Calculated properties

- Zn₅S₂Se₂Te in Imm2, No. 44: HSE03 theoretical min. direct gap 1.984 eV